Computed values

With HISS, we obtain for La2Al2O2Se3S in Pmc21 a V/N of 19 Å³/atom.
With rev-vdW-DF2, we obtain for Ta3ZrN4 in P-6m2, no. 187 a V/N of 11 Å³/atom.
With r²SCAN, we obtain for KNaNb2O6 in Pm (-0.75% biaxial strain in the (001) plane) a V/N of 13 Å³/atom.
Calculations on PbSn4SeTe4 in I4mm, no. 107 ((100) biaxial strain, ε = +3%) with LDA yield a V/N of 31 Å³/atom.
With r²SCAN, we obtain for Mn3Ge4S3Se4 in R3m, no. 160 (remark: not the ground state) a V/N of 20 Å³/atom.
With TPSS, we obtain for Zr2RuIn in P4/mmm, no. 123 (at a pressure of 8 GPa) a V/N of 19 Å³/atom.
With PET-OMAD-S (machine-learned potential), we obtain for Pd4SO3 in I-42m, no. 121 a V/N of 14 Å³/atom.
Calculations on TiPt4Al in Cmmm, no. 65 ((001) biaxial strain, ε = +1%) with PBEsol yield a V/N of 15 Å³/atom.
Calculations on Sn3Ge5 in Pmm2 with PBEsol yield a V/N of 27 Å³/atom.
Calculations on LiAgB2O4 in I-4, no. 82 with HSE06 yield a V/N of 8 Å³/atom.
Calculations on Al2RuPd in Fm-3m with HSE06 yield a V/N of 13 Å³/atom.
With PBEsol, we obtain for In3N2P in P31m, no. 157 a V/N of 18 Å³/atom.